Calculated properties

| Crystal | Space group | Method | Result |
|---|---|---|---|
| FrMgP | P4/nmm, #129 | r²SCAN+rVV10 | mean net atomic charge of Fr from Bader analysis 0.68 e; mean net atomic charge of Mg from Bader analysis 1.60 e; mean net atomic charge of P from Bader analysis -2.28 e |
| Ni3O4 | C2/m | r²SCAN+U | N_3d(E$_F$) of Ni in states/(eV·Ni atom) 0.027; N_2p(E$_F$) of O in states/(eV·O atom) 0.035 |